Relaxed structures from a DFT study of an ordered monolayer of the sulfonic acid C12H26O3S (R-SO3H → RSO3* + H*, R = dodecyl, H* on a surface anion) on bare β-Ga2O3(010)

They can include metastable forms, forms that only their symmetry keeps from distorting, and reference structures, such as a clean host or a free molecule. Many lattices were held, and may come from another functional. Learned potentials proposed many of the starting structures, and made any amorphous part.

A slab (36 C, 24 Ga, 78 H, 45 O and 3 S atoms), relaxed in rev-vdW-DF2 with the first 20 atoms held:
186
Lattice="2.8843 11.8541 0 -5.7975 0 0 0 0 48" pbc="T T F"
O -4.342 0.069 1.014
O -4.298 3.641 1.036
O -1.664 3.983 1
O -1.263 7.878 1
O 1.372 8.219 1.035
O 1.416 11.791 1.014
Ga -4.383 1.8 1.404
Ga -0.049 4.481 1.366
Ga -2.877 7.38 1.366
Ga 1.456 10.06 1.404
Ga -1.458 0.983 2.488
Ga -2.792 4.064 2.471
Ga -0.135 7.796 2.471
Ga -1.469 10.877 2.488
O 0.099 5.854 2.574
O -3.025 6.006 2.574
O 0.068 2.008 2.723
O -2.979 2.07 2.684
O 0.053 9.79 2.684
O -2.995 9.852 2.722
O -1.496 0.02 4.139
O -4.218 3.887 4.143
O -1.623 4.066 4.113
O -1.298 7.793 4.119
O 1.294 7.974 4.148
O -1.429 11.841 4.132
Ga 0.008 4.912 4.211
Ga -2.932 6.949 4.212
Ga -4.459 1.913 4.251
Ga 1.533 9.947 4.252
Ga -1.443 1.036 5.684
O -3.011 2.071 5.704
Ga -2.778 4.053 5.671
O -2.978 5.952 5.748
Ga -0.143 7.805 5.68
O 0.087 9.787 5.708
Ga -1.481 10.82 5.671
O 0.152 1.948 5.763
O 0.06 5.904 5.755
O -3.077 9.911 5.765
O -4.218 3.867 7.234
O -1.528 4.011 7.231
O -1.387 7.814 7.246
O -1.389 11.823 7.247
O -1.531 0.045 7.272
Ga -4.377 1.903 7.271
Ga 0.053 4.926 7.342
O 1.287 7.982 7.25
Ga 1.459 9.96 7.275
Ga -2.981 6.894 7.364
O -3.003 2.164 8.736
Ga -2.702 4.038 8.738
Ga -0.219 7.859 8.739
O 0.081 9.722 8.724
Ga -1.541 1.081 8.803
O 0.154 1.764 8.762
O -3.065 10.071 8.761
Ga -1.393 10.792 8.771
O -3.124 5.826 8.861
O 0.198 6.017 8.895
H 1.252 5.933 9.09
H 0.503 2.359 9.495
H -3.367 9.411 9.465
O 1.933 8.145 10.258
O -4.865 3.667 10.366
O -1.515 3.964 10.372
O -1.41 7.985 10.383
O -1.228 11.74 10.437
O -1.656 0.146 10.476
S -2.714 7.745 11.118
S -0.289 3.733 11.21
S 0.014 11.656 11.31
H 0.191 5.984 11.676
O -2.838 6.442 11.725
H -2.902 2.045 11.99
O -0.446 2.544 12.033
H -2.497 9.936 11.952
O 0.184 10.393 11.973
C -0.106 5.128 12.303
C -2.716 8.966 12.429
C -3.093 1.096 12.517
H -1.114 5.322 12.701
H -4.159 1.058 12.8
H 2.032 8.991 12.764
H -3.896 4.639 12.93
H -0.729 8.551 13.156
H -1.114 0.698 13.263
C 0.917 4.813 13.394
C -1.75 8.65 13.56
C -2.125 0.848 13.675
H 0.622 3.883 13.913
H 1.246 6.897 13.884
H -2.019 7.682 14.018
H -1.944 2.959 14.125
H -1.661 10.74 14.121
H 0.479 11.771 14.193
C 1.024 5.95 14.411
C -1.774 9.757 14.618
C -2.072 2.007 14.672
H 0.045 6.094 14.912
H -2.714 5.588 14.953
H 0.032 1.761 15.065
H 0.309 9.586 15.144
H -2.765 9.782 15.115
H -3.028 2.081 15.226
C -3.695 5.686 15.461
C -0.909 1.82 15.649
C -0.672 9.594 15.662
H -3.882 4.707 15.946
H -3.474 7.76 16.047
H -0.762 8.604 16.148
H -1.009 0.842 16.16
H -0.669 3.905 16.189
H -0.627 11.683 16.247
C -3.608 6.773 16.531
C -0.781 2.925 16.695
C -0.667 10.687 16.731
H -1.513 6.493 16.994
H -4.464 2.644 17.067
H 1.223 6.835 17.071
H 1.452 10.556 17.138
H -1.721 2.993 17.279
H -1.623 10.665 17.29
C -2.479 6.545 17.536
C 0.392 2.703 17.651
C 0.5 10.548 17.708
H -2.605 5.555 18.016
H 0.283 1.715 18.141
H -2.304 8.619 18.133
H 0.649 4.774 18.232
H 0.455 9.554 18.195
H -2.284 0.777 18.296
C -2.398 7.626 18.613
C 0.528 3.787 18.719
C 0.547 11.635 18.779
H -0.287 7.395 19.026
H -3.16 3.492 19.109
H -3.353 7.656 19.175
H 2.67 11.47 19.164
H -0.417 3.85 19.296
H -0.401 11.629 19.353
C -1.241 7.422 19.59
C -4.107 3.546 19.683
C 1.724 11.469 19.741
H -1.333 6.428 20.07
H -4.225 2.553 20.16
H -1.072 9.497 20.193
H 1.667 10.47 20.218
H -3.866 5.611 20.289
H -1.017 1.689 20.351
C -1.159 8.501 20.67
C -1.093 0.69 20.824
C -3.984 4.618 20.765
H 0.957 8.284 21.071
H -4.774 0.481 21.226
H -1.874 4.344 21.168
H -2.11 8.522 21.238
H 0.864 4.67 21.334
H -2.046 0.698 21.391
C 0.005 8.297 21.64
C -2.827 4.375 21.734
C 0.071 0.49 21.794
H -0.078 7.297 22.108
H -2.936 3.374 22.193
H 0.166 10.361 22.266
H -2.922 11.344 22.262
H 0.236 2.554 22.421
H -2.615 6.429 22.377
C 0.087 9.361 22.734
C -2.725 5.429 22.838
C 0.149 1.555 22.889
H 2.219 9.138 23.142
H -3.521 1.327 23.317
H -0.603 5.149 23.268
H -0.861 9.37 23.306
H -3.678 5.459 23.4
H -0.804 1.567 23.451
C 1.261 9.142 23.689
C -1.568 5.173 23.803
C -4.485 1.33 23.854
H 1.174 8.172 24.206
H -1.685 4.203 24.314
H -4.579 0.359 24.367
H 1.316 9.93 24.456
H -4.436 2.116 24.624
H -1.502 5.956 24.576

A slab (36 C, 24 Ga, 78 H, 45 O and 3 S atoms), relaxed in rev-vdW-DF2 with the first 20 atoms held:
186
Lattice="2.8843 11.8541 0 -5.7975 0 0 0 0 48" pbc="T T F"
O -4.342 0.069 1.014
O -4.298 3.641 1.036
O -1.664 3.983 1
O -1.263 7.878 1
O 1.372 8.219 1.035
O 1.416 11.791 1.014
Ga -4.383 1.8 1.404
Ga -0.049 4.481 1.366
Ga -2.877 7.38 1.366
Ga 1.456 10.06 1.404
Ga -1.458 0.983 2.488
Ga -2.792 4.064 2.471
Ga -0.135 7.796 2.471
Ga -1.469 10.877 2.488
O 0.099 5.854 2.574
O -3.025 6.006 2.574
O 0.068 2.008 2.723
O -2.979 2.07 2.684
O 0.053 9.79 2.684
O -2.995 9.852 2.722
O -1.49 0.019 4.141
O -4.218 3.879 4.14
O -1.624 4.058 4.103
O -1.298 7.806 4.112
O -1.433 11.827 4.146
Ga 0.006 4.905 4.199
Ga -2.929 6.956 4.213
O 1.294 7.982 4.155
Ga -4.453 1.9 4.252
Ga 1.535 9.951 4.261
Ga -2.79 4.057 5.649
Ga -1.435 1.027 5.692
O -3.011 2.044 5.692
O 0.06 5.901 5.731
O -2.969 5.967 5.748
Ga -0.142 7.807 5.67
O 0.093 9.806 5.723
Ga -1.485 10.823 5.702
O 0.16 1.941 5.769
O -3.081 9.91 5.788
O -4.201 3.872 7.187
O -1.554 3.992 7.191
O -1.352 7.827 7.235
O -1.452 0.055 7.31
Ga -4.369 1.895 7.271
Ga 0.035 4.886 7.293
O 1.29 7.98 7.257
Ga 1.462 9.964 7.303
O -1.461 11.808 7.312
Ga -2.95 6.911 7.376
O -3.016 2.108 8.668
O 0.093 2.133 8.729
Ga -2.763 4.053 8.67
Ga -0.136 7.847 8.698
O 0.106 9.784 8.729
Ga -1.481 1.173 8.788
O 0.159 5.93 8.835
O -2.989 9.763 8.764
Ga -1.418 10.746 8.824
O -3.11 5.861 8.861
H 1.177 5.872 9.081
H 0.492 2.549 9.537
H -3.322 9.319 9.58
O -1.301 0.16 10.406
O -1.201 7.976 10.42
O -1.732 11.798 10.428
O -1.881 3.789 10.465
O -4.306 3.713 10.589
O 1.183 7.894 10.566
S 2.793 11.674 11.254
S -3.065 3.594 11.403
S -0.051 7.74 11.393
H -2.802 5.858 11.922
O -3.154 10.379 11.863
H 0.336 2.004 11.964
H 0.122 9.994 12.039
O -0.154 6.501 12.127
O -2.942 2.367 12.17
C -0.006 1.094 12.486
C -3.043 4.975 12.538
C -0.121 9.07 12.587
H -1.061 1.245 12.776
H -4.084 5.075 12.89
H -1.172 9.115 12.918
H -1.038 4.617 13.234
H -3.878 0.535 13.28
H 1.86 8.624 13.309
C -4.897 0.719 13.654
C -2.045 4.74 13.666
C 0.853 8.79 13.729
H -1.879 6.848 14.134
H -2.374 11.643 14.126
H -4.693 2.814 14.157
H -2.297 3.801 14.188
H 0.558 7.856 14.235
H 1.103 10.889 14.222
C -4.863 1.856 14.681
C -2.024 5.893 14.671
C 0.914 9.931 14.745
H -2.791 1.592 15.204
H -0.054 1.943 15.177
H 0.061 5.671 15.168
H -3.005 5.964 15.183
H -0.068 10.044 15.247
H -2.815 9.609 15.272
C -3.767 1.658 15.726
C -0.91 5.712 15.701
C 2.006 9.696 15.79
H -3.905 0.685 16.237
H -1.023 4.727 16.197
H -3.607 3.754 16.254
H -0.761 7.797 16.278
H 1.841 8.717 16.28
H 2.22 11.775 16.366
C -3.708 2.776 16.767
C -0.856 6.806 16.766
C 2.093 10.788 16.854
H -1.601 2.563 17.206
H 1.252 6.582 17.197
H -4.67 2.823 17.316
H -1.817 6.835 17.318
H -1.606 10.501 17.297
H 1.131 10.848 17.402
C -2.561 2.601 17.761
C 0.294 6.611 17.754
C -2.566 10.563 17.849
H 0.199 5.617 18.235
H -2.655 1.617 18.261
H -2.392 4.687 18.324
H -2.692 9.576 18.336
H -5.238 0.784 18.43
H 0.465 8.685 18.358
C -2.487 3.701 18.82
C 0.37 7.689 18.834
C -2.466 11.65 18.918
H -0.376 3.476 19.241
H -3.317 7.449 19.247
H -0.358 11.387 19.334
H -3.444 3.737 19.379
H -0.585 7.716 19.396
H 2.378 11.7 19.48
C -1.333 3.507 19.802
C 1.527 7.478 19.811
C -1.312 11.432 19.897
H -1.427 2.515 20.287
H 1.43 6.481 20.284
H -1.15 5.583 20.397
H 1.717 9.547 20.426
H -1.422 10.442 20.381
H -3.989 1.652 20.487
C -1.253 4.59 20.878
C 1.614 8.549 20.898
C -4.1 0.662 20.971
H 0.854 4.347 21.307
H -2.075 8.296 21.313
H -1.993 0.399 21.392
H -2.212 4.624 21.433
H -5.056 0.707 21.53
H 0.658 8.581 21.458
C -0.105 4.376 21.863
C -3.03 8.324 21.875
C -2.949 0.441 21.952
H -0.208 3.38 22.335
H -3.134 7.325 22.34
H -0.176 11.303 22.431
H 0.087 6.439 22.48
H -2.833 10.384 22.505
H -2.74 2.507 22.553
C -2.852 1.517 23.034
C -0.024 5.445 22.953
C -2.94 9.386 22.971
H -3.704 5.177 23.409
H -0.818 9.12 23.409
H -0.732 1.245 23.473
H -0.983 5.477 23.503
H 1.903 9.414 23.529
H -3.806 1.558 23.592
C 1.124 5.207 23.934
C -1.785 9.141 23.942
C -1.697 1.279 24.006
H -1.815 0.317 24.533
H 1.004 4.242 24.456
H -1.897 8.171 24.455
H 1.179 5.999 24.698
H -1.725 9.926 24.713
H -1.632 2.074 24.766

A slab (36 C, 24 Ga, 78 H, 45 O and 3 S atoms), relaxed in rev-vdW-DF2 with the first 20 atoms held:
186
Lattice="2.8843 11.8541 0 -5.7975 0 0 0 0 48" pbc="T T F"
O -4.342 0.069 1.014
O -4.298 3.641 1.036
O -1.664 3.983 1
O -1.263 7.878 1
O 1.372 8.219 1.035
O 1.416 11.791 1.014
Ga -4.383 1.8 1.404
Ga -0.049 4.481 1.366
Ga -2.877 7.38 1.366
Ga 1.456 10.06 1.404
Ga -1.458 0.983 2.488
Ga -2.792 4.064 2.471
Ga -0.135 7.796 2.471
Ga -1.469 10.877 2.488
O 0.099 5.854 2.574
O -3.025 6.006 2.574
O 0.068 2.008 2.723
O -2.979 2.07 2.684
O 0.053 9.79 2.684
O -2.995 9.852 2.722
O -1.49 0.025 4.142
O -4.219 3.885 4.146
O -1.624 4.06 4.098
O -1.3 7.804 4.107
O -1.434 11.822 4.147
Ga -4.457 1.897 4.249
Ga 0.005 4.911 4.205
Ga -2.93 6.952 4.217
O 1.293 7.977 4.159
Ga 1.538 9.954 4.26
Ga -2.789 4.058 5.646
Ga -1.445 1.043 5.689
O -3.033 2.045 5.688
O 0.049 5.898 5.748
Ga -0.147 7.809 5.666
O 0.114 9.806 5.72
Ga -1.476 10.807 5.698
O 0.154 1.952 5.762
O -2.958 5.971 5.759
O -3.076 9.9 5.781
O -4.235 3.901 7.22
O -1.583 3.902 7.171
O -1.336 7.925 7.213
O -1.446 0.064 7.298
Ga -4.385 1.885 7.261
Ga -0.026 4.863 7.301
O 1.317 7.953 7.289
Ga 1.481 9.974 7.298
O -1.463 11.8 7.298
Ga -2.896 6.929 7.384
O -3.047 2.082 8.663
O 0.084 2.126 8.72
Ga -2.86 4.035 8.664
Ga -0.07 7.871 8.687
O 0.137 9.81 8.728
Ga -1.494 1.179 8.779
O -0.173 5.927 8.836
O -2.977 9.775 8.762
Ga -1.403 10.747 8.816
O -2.771 5.871 8.862
H -1.18 5.857 9.074
H 0.474 2.554 9.523
H -3.306 9.323 9.575
O -1.299 0.165 10.398
O -1.181 8.017 10.428
O -1.726 11.814 10.414
O -1.805 3.732 10.46
O -4.214 3.784 10.475
O 1.198 7.894 10.507
S 2.8 11.682 11.238
S -3.016 3.608 11.36
S -0.018 7.759 11.372
O -3.135 10.386 11.848
H -2.74 5.872 11.87
H 0.331 2.013 11.958
H 0.197 10.008 12.026
O -3.005 2.385 12.142
O -0.116 6.518 12.105
C -0.008 1.101 12.475
C -2.995 4.993 12.487
C -0.054 9.085 12.572
H -1.064 1.243 12.765
H -4.039 5.103 12.826
H -1.105 9.14 12.903
H -1.001 4.615 13.205
H -3.88 0.539 13.264
H 1.922 8.629 13.302
C -4.898 0.725 13.642
C -2.012 4.748 13.627
C 0.913 8.794 13.716
H -4.691 2.819 14.149
H -2.279 3.81 14.145
H -1.836 6.854 14.101
H -2.374 11.648 14.112
H 0.613 7.856 14.214
H 1.15 10.89 14.224
C -1.988 5.897 14.635
C -4.857 1.859 14.671
C 0.967 9.928 14.74
H 0.095 5.662 15.135
H -2.97 5.972 15.144
H -2.781 1.593 15.176
H -0.043 1.944 15.175
H -0.017 10.032 15.241
H -2.762 9.611 15.266
C -3.753 1.658 15.706
C -0.877 5.707 15.667
C 2.058 9.692 15.784
H -3.886 0.683 16.215
H -3.582 3.751 16.239
H -0.996 4.721 16.159
H -0.717 7.789 16.251
H 1.898 8.709 16.268
H 2.263 11.768 16.373
C -3.685 2.773 16.75
C -0.817 6.797 16.735
C 2.143 10.778 16.855
H -1.577 2.551 17.18
H 1.289 6.558 17.162
H -4.644 2.821 17.303
H -1.778 6.829 17.288
H -1.553 10.497 17.286
H 1.183 10.829 17.407
C -2.534 2.591 17.739
C 0.332 6.592 17.722
C -2.51 10.552 17.843
H -2.63 1.606 18.237
H 0.232 5.597 18.199
H -2.357 4.675 18.305
H 0.515 8.664 18.33
H -2.631 9.562 18.326
H -5.183 0.77 18.435
C -2.454 3.688 18.799
C 0.419 7.667 18.804
C -2.407 11.633 18.917
H -0.343 3.457 19.214
H -3.266 7.418 19.205
H -0.298 11.364 19.322
H -3.409 3.726 19.361
H -0.533 7.696 19.371
H 2.439 11.679 19.484
C -1.297 3.49 19.778
C 1.58 7.449 19.774
C -1.249 11.41 19.89
H 1.482 6.451 20.245
H -1.392 2.497 20.262
H -1.108 5.564 20.373
H 1.782 9.515 20.393
H -1.358 10.419 20.371
H -3.913 1.627 20.485
C -1.212 4.572 20.854
C 1.676 8.517 20.862
C -4.027 0.636 20.966
H 0.896 4.323 21.277
H -2.013 8.257 21.275
H -1.92 0.359 21.378
H -2.169 4.607 21.412
H 0.721 8.552 21.424
H -4.98 0.684 21.53
C -0.061 4.356 21.836
C -2.968 8.285 21.838
C -2.873 0.406 21.942
H -0.165 3.361 22.311
H -3.074 7.285 22.3
H 0.14 6.421 22.447
H -0.104 11.268 22.42
H -2.646 2.47 22.546
H -2.765 10.342 22.473
C 0.027 5.428 22.922
C -2.875 9.344 22.937
C -2.764 1.48 23.025
H -3.654 5.151 23.376
H -0.755 9.069 23.376
H -0.644 1.193 23.459
H -0.932 5.466 23.474
H 1.967 9.373 23.495
H -3.716 1.527 23.587
C 1.174 5.188 23.903
C -1.721 9.094 23.908
C -1.608 1.232 23.994
H -4.747 4.228 24.43
H -1.838 8.124 24.421
H -1.731 0.27 24.519
H 1.236 5.984 24.662
H -1.66 9.878 24.679
H -1.536 2.025 24.755

A slab (24 C, 24 Ga, 52 H, 42 O and 2 S atoms), relaxed in rev-vdW-DF2 with the first 20 atoms held:
144
Lattice="2.8843 11.8541 0 -5.7975 0 0 0 0 48" pbc="T T F"
O -4.342 0.069 1.014
O -4.298 3.641 1.036
O -1.664 3.983 1
O -1.263 7.878 1
O 1.372 8.219 1.035
O 1.416 11.791 1.014
Ga -4.383 1.8 1.404
Ga -0.049 4.481 1.366
Ga -2.877 7.38 1.366
Ga 1.456 10.06 1.404
Ga -1.458 0.983 2.488
Ga -2.792 4.064 2.471
Ga -0.135 7.796 2.471
Ga -1.469 10.877 2.488
O 0.099 5.854 2.574
O -3.025 6.006 2.574
O 0.068 2.008 2.723
O -2.979 2.07 2.684
O 0.053 9.79 2.684
O -2.995 9.852 2.722
O -4.226 3.882 4.118
O -1.607 4.07 4.068
O -1.294 7.802 4.118
O -1.498 0.017 4.151
Ga 0.013 4.924 4.203
Ga -2.928 6.961 4.209
O 1.302 7.992 4.172
O -1.431 11.812 4.154
Ga -4.469 1.88 4.272
Ga 1.551 9.962 4.278
Ga -2.805 4.027 5.556
Ga -1.475 1.025 5.715
O -3.032 2.059 5.691
O -2.972 5.949 5.735
O 0.075 5.924 5.742
Ga -0.136 7.825 5.667
Ga -1.463 10.84 5.728
O 0.132 1.924 5.76
O 0.104 9.787 5.761
O -3.061 9.915 5.811
O -4.233 3.879 7.114
O -1.544 4.008 7.079
O -1.511 0.065 7.336
Ga 0.024 4.895 7.297
O -1.353 7.771 7.258
O 1.333 7.957 7.329
O -1.407 11.843 7.322
Ga -4.545 1.907 7.39
Ga -2.951 6.859 7.37
Ga 1.532 9.987 7.358
Ga -2.818 3.994 8.439
Ga -0.159 7.841 8.703
Ga -1.416 1.241 8.811
O -3.002 2.218 8.803
O 0.063 2.221 8.779
O 0.165 9.718 8.754
O -2.927 9.971 8.812
O -3.038 5.746 8.881
O 0.188 5.922 8.892
Ga -1.29 10.82 8.854
H 1.187 5.84 9.13
H -3.171 9.345 9.557
O -1.626 0.217 10.441
O -0.974 7.974 10.463
O -1.203 11.815 10.461
O -3.431 8.031 10.578
H -2.169 5.479 10.845
S -2.852 0.211 11.332
S -2.197 7.75 11.345
H 0.349 9.789 11.543
C -2.16 6.024 11.798
H -0.824 3.606 11.991
O -3.019 1.384 12.14
H -0.027 5.978 12.144
H -3.116 5.844 12.323
C 0.169 10.582 12.287
O -2.052 8.528 12.555
C -0.954 5.668 12.663
H -0.851 10.438 12.679
C -0.919 4.162 12.944
H 2.221 10.683 12.992
H 0.31 1.673 13.319
H 1.196 8.404 13.252
H -1.884 3.847 13.384
H -4.606 4.011 13.42
C 1.206 10.545 13.403
H -0.996 6.234 13.611
C 0.217 3.759 13.884
C 1.093 9.158 14.054
H 1.021 11.351 14.134
C 0.203 2.273 14.243
H -3.522 6.802 14.509
H 0.071 9.027 14.457
H -0.787 2.014 14.67
H -3.509 2.121 14.795
H 0.153 4.361 14.813
H -2.672 9.165 14.787
H -1.505 11.629 14.772
C 2.126 8.855 15.136
C -4.498 1.891 15.236
C -3.644 7.36 15.458
C -4.537 0.422 15.659
H -2.433 4.893 15.705
H 1.171 7.046 15.865
H -5.55 0.179 16.039
H -1.555 7.246 16.001
H -4.589 2.527 16.139
H 1.913 9.439 16.051
H -2.483 0.243 16.326
C -2.534 6.935 16.418
H -0.623 9.79 16.412
C -3.502 0.076 16.73
C -2.526 5.427 16.672
H -1.334 2.917 16.895
H -3.508 5.124 17.088
H -0.431 5.244 17.2
C -0.727 10.499 17.256
H -2.641 7.472 17.379
H -3.605 0.785 17.574
C -1.418 4.957 17.615
H -1.746 10.334 17.661
H 0.448 8.058 17.846
C -1.451 3.448 17.86
H 1.318 10.424 17.963
H -0.323 0.916 18.126
H -2.454 3.167 18.238
C 0.306 10.159 18.331
H 0.616 3.218 18.47
H -1.509 5.49 18.582
C 0.297 8.687 18.743
C -0.392 2.952 18.845
C -0.463 1.444 19.087
H -0.703 8.42 19.134
H 0.137 10.793 19.222
H -1.482 1.182 19.427
H -3.427 8.606 19.414
H -4.211 1.193 19.798
H -0.51 3.485 19.808
C 1.363 8.354 19.787
H 1.36 7.284 20.048
C -5.24 0.94 20.106
H -2.409 11.7 20.227
H 1.202 8.928 20.715
H -5.409 1.396 21.096

A slab (24 C, 24 Ga, 52 H, 42 O and 2 S atoms), relaxed in rev-vdW-DF2 with the first 20 atoms held:
144
Lattice="2.8843 11.8541 0 -5.7975 0 0 0 0 48" pbc="T T F"
O -4.342 0.069 1.014
O -4.298 3.641 1.036
O -1.664 3.983 1
O -1.263 7.878 1
O 1.372 8.219 1.035
O 1.416 11.791 1.014
Ga -4.383 1.8 1.404
Ga -0.049 4.481 1.366
Ga -2.877 7.38 1.366
Ga 1.456 10.06 1.404
Ga -1.458 0.983 2.488
Ga -2.792 4.064 2.471
Ga -0.135 7.796 2.471
Ga -1.469 10.877 2.488
O 0.099 5.854 2.574
O -3.025 6.006 2.574
O 0.068 2.008 2.723
O -2.979 2.07 2.684
O 0.053 9.79 2.684
O -2.995 9.852 2.722
O -1.632 4.062 4.121
O -1.318 7.793 4.07
O 1.301 7.977 4.117
O -1.425 11.846 4.14
O -1.495 0.048 4.16
O -4.225 3.871 4.17
Ga 0.003 4.9 4.212
Ga -2.938 6.936 4.204
Ga -4.474 1.902 4.273
Ga 1.543 9.98 4.27
Ga -0.118 7.83 5.558
Ga -1.454 1.015 5.742
Ga -2.786 4.039 5.677
O -2.993 5.941 5.746
O 0.052 5.912 5.739
O 0.111 9.796 5.691
Ga -1.446 10.829 5.693
O 0.14 1.945 5.803
O -3.021 2.071 5.76
O -3.057 9.939 5.756
O -1.38 7.861 7.087
O 1.317 7.982 7.119
O -1.524 0.017 7.345
Ga -4.431 1.871 7.334
O -4.239 3.905 7.311
O -1.561 4.098 7.265
Ga -2.942 6.959 7.306
O -1.398 11.793 7.3
Ga 0.042 4.998 7.376
Ga 1.622 9.955 7.386
Ga -0.1 7.874 8.442
Ga -2.748 4.019 8.721
O 0.028 1.841 8.778
O -3.069 2.155 8.756
O -2.994 9.657 8.784
O 0.083 9.651 8.814
Ga -1.504 10.621 8.769
Ga -1.624 1.037 8.889
O -3.108 5.927 8.906
O 0.123 6.127 8.883
H -4.114 6.008 9.131
H 0.331 2.474 9.491
O 0.727 3.851 10.315
O -1.336 11.733 10.331
O -1.74 3.904 10.436
O -1.786 0.196 10.594
H -0.588 6.35 10.981
S -0.438 4.035 11.213
S -0.209 11.752 11.335
H -3.337 2.19 11.649
C -0.42 5.701 11.851
H -4.056 5.774 11.938
H 0.932 8.129 12.056
O -0.09 10.571 12.141
C -3.479 1.327 12.322
O -0.435 3.121 12.334
H -4.557 1.241 12.537
H -1.298 5.753 12.517
C 0.88 6.024 12.585
C 0.933 7.506 12.969
H -1.56 1.273 13.305
H -2.721 7.592 13.287
H 2.278 9.956 13.303
H -2.708 3.564 13.419
H 0.959 5.389 13.487
H 0.011 7.779 13.519
C -2.617 1.42 13.578
C -3.65 7.86 13.829
C -2.767 2.806 14.219
C 2.195 9.339 14.217
H -2.891 0.619 14.284
H -3.772 2.911 14.671
H -1.577 5.192 14.712
H -3.661 7.238 14.747
H -1.492 9.489 14.695
H 1.228 9.619 14.68
H -0.7 2.822 14.813
H -2.424 11.819 14.796
C -1.675 3.105 15.248
C -2.468 9.684 15.181
C -1.624 4.583 15.637
C -2.518 11.135 15.663
H -0.312 7.015 15.892
H 0.503 4.634 16.022
H -1.81 2.48 16.15
H -2.566 4.877 16.14
H -2.517 9.012 16.061
H 2.277 11.337 16.093
H -0.443 11.339 16.259
H -4.431 1.761 16.433
C -0.434 4.949 16.525
C -1.45 11.471 16.704
C -0.366 6.443 16.84
H 0.901 8.91 17.111
H -4.037 6.552 17.248
C -4.462 1.033 17.266
H -1.312 6.755 17.326
H -0.481 4.372 17.468
H -1.507 10.74 17.532
H -5.462 1.153 17.729
C 0.808 6.84 17.735
H -2.385 1.202 17.852
H -3.399 3.515 17.888
C 0.828 8.335 18.054
C -3.385 1.391 18.29
H 1.992 10.836 18.404
H -2.865 8.509 18.544
H -0.144 8.617 18.505
H 0.761 6.262 18.679
C -3.455 2.843 18.765
C 1.953 8.759 18.998
H -3.462 0.716 19.163
H -4.444 3.029 19.225
H -1.353 3.023 19.315
C 1.916 10.25 19.338
C -2.349 3.199 19.758
H 0.927 10.496 19.766
H 1.891 8.169 19.932
H -1.784 10.447 19.906
H -2.398 4.257 20.062
C -2.784 10.677 20.31
H -2.821 11.76 20.513
H -2.419 2.582 20.668
H -2.881 10.15 21.273

A slab (24 C, 24 Ga, 52 H, 42 O and 2 S atoms), relaxed in rev-vdW-DF2 with the first 20 atoms held:
144
Lattice="2.8843 11.8541 0 -5.7975 0 0 0 0 48" pbc="T T F"
O -4.342 0.069 1.014
O -4.298 3.641 1.036
O -1.664 3.983 1
O -1.263 7.878 1
O 1.372 8.219 1.035
O 1.416 11.791 1.014
Ga -4.383 1.8 1.404
Ga -0.049 4.481 1.366
Ga -2.877 7.38 1.366
Ga 1.456 10.06 1.404
Ga -1.458 0.983 2.488
Ga -2.792 4.064 2.471
Ga -0.135 7.796 2.471
Ga -1.469 10.877 2.488
O 0.099 5.854 2.574
O -3.025 6.006 2.574
O 0.068 2.008 2.723
O -2.979 2.07 2.684
O 0.053 9.79 2.684
O -2.995 9.852 2.722
O -1.627 4.055 4.12
O -1.317 7.794 4.069
O 1.299 7.979 4.118
O -1.433 11.846 4.147
O -1.493 0.049 4.156
O -4.229 3.871 4.175
Ga 0.003 4.906 4.218
Ga -2.938 6.941 4.193
Ga -4.481 1.903 4.281
Ga 1.541 9.981 4.272
Ga -0.121 7.836 5.561
Ga -1.464 1.019 5.733
Ga -2.784 4.033 5.67
O -3.005 5.931 5.72
O 0.108 9.809 5.683
Ga -1.454 10.831 5.704
O 0.136 1.943 5.824
O -3.03 2.074 5.751
O 0.03 5.908 5.754
O -3.059 9.929 5.764
O -1.391 7.88 7.074
O 1.297 7.984 7.109
O -1.501 0.019 7.331
O -4.28 3.904 7.34
O -1.604 4.094 7.293
Ga -2.956 6.975 7.254
O -1.409 11.787 7.326
Ga -4.441 1.869 7.36
Ga -0.001 4.997 7.4
Ga 1.609 9.951 7.39
Ga -0.123 7.811 8.443
O -3.045 2.119 8.698
Ga -2.847 4.035 8.711
O -3.078 6.002 8.839
O 0.072 9.61 8.761
O -3.027 9.714 8.834
Ga -1.493 10.612 8.786
Ga -1.579 1.069 8.854
O 0.049 1.93 8.852
O 0.097 6.08 8.919
H -4.029 6.104 9.182
H 0.407 2.323 9.706
O -1.612 0.206 10.54
O -1.134 11.481 10.493
O -2.636 4.016 10.622
H 1.275 9.523 10.799
O -4.921 3.2 11.057
H -1.152 8.765 11.067
S 0.118 11.479 11.339
S -3.879 4.124 11.528
O -4.3 5.502 11.692
C 0.66 9.798 11.67
C -0.48 8.82 11.945
H -0.017 7.819 12.038
O -2.984 0.322 12.576
H -2.985 7.879 12.573
H 1.312 9.927 12.551
H -2.783 2.549 12.891
C -3.223 3.538 13.085
H -1.836 10.094 13.072
C -1.318 9.123 13.19
H 0.137 2.084 13.265
H -2.417 4.256 13.311
C -2.341 8.021 13.462
H -1.809 7.057 13.586
H 0.856 4.391 14.09
H 0.97 6.992 14.053
H -0.649 9.239 14.065
C -5.142 2.23 14.23
C -4.293 3.503 14.183
H -4.481 1.353 14.359
H -1.689 0.762 14.575
H 2.046 9.237 14.585
C -3.208 8.277 14.697
C 1.596 7.144 14.954
H -3.633 6.202 15.076
H -1.054 3.128 15.214
H -3.767 3.615 15.15
C -0.362 2.276 15.37
C -1.172 0.989 15.525
H -0.891 6.048 15.49
H -2.556 8.407 15.583
H -0.48 0.142 15.708
H -0.685 11.441 15.873
H 0.127 8.285 16.076
C 0.701 7.342 16.178
H 0.165 2.491 16.323
C -0.263 6.174 16.395
H -2.868 1.927 16.484
H 0.32 5.239 16.487
C -2.195 1.065 16.658
C -0.154 11.654 16.823
H -2.705 4.986 16.867
H 0.513 10.788 17.001
H 1.333 7.467 17.077
H -2.559 10.277 17.228
H -1.77 7.243 17.531
H -1.673 1.281 17.611
C -1.172 6.315 17.617
H -4.72 0.769 17.777
C -2.11 5.118 17.793
H -1.508 4.194 17.899
C -1.167 11.761 17.964
H -4.59 3.874 18.225
C -2.01 10.502 18.164
H -1.342 9.637 18.342
H -0.552 6.434 18.527
H 1.375 9.181 18.551
H -3.514 0.14 18.904
H -3.674 6.151 18.869
C -3.063 5.237 18.983
C -3.979 4.022 19.132
H 2.137 11.496 19.152
H -3.394 3.1 19.287
C -3.008 10.617 19.318
C 1.922 9.37 19.493
H -3.22 8.492 19.647
H -2.475 5.377 19.909
H -4.668 4.132 19.984
H -2.459 10.818 20.259
H 0.254 10.339 20.51
C 0.926 9.476 20.647
H 0.3 8.573 20.726
H 1.445 9.609 21.61
